{"formula": "trigonal NiPbKF6", "sg": "P312", "xc": "r²SCAN+U shifted to the HSE06 gap", "RI (long-wavelength limit)": 1.63, "electronic dielectric constant": 2.66, "refractive index at a wavelength of 589 nm": 1.68, "long-wavelength birefringence": 0.085, "double refraction for 589 nm light": 0.261, "photon energy at which the direct absorption coefficient reaches 1 μm⁻¹ [eV]": 1.57}